Computed values

Crystal & System & Theory & Remark & ⁶⁷Zn A-tensor principal value closest to zero [MHz] & ⁶⁷Zn principal hyperfine coupling constant (intermediate in magnitude) [MHz] & ⁶⁷Zn principal hyperfine coupling constant (largest in magnitude) [MHz] \\
\hline
zincite (zinc oxide) & $\mathrm{Na_{Zn}}$-$\mathrm{S_{O}}$ pair, charge 0, spin 1/2, about C3v symmetry, nucleus: Zn with 4 O at 1.94 to 2.01 Å, 5.04 Å from the atom with the most spin, mean of 3 alike & HSE & this charge is never the stable one; the isotropic part lacks core polarization & -1.88 & -3.00 & -3.02 \\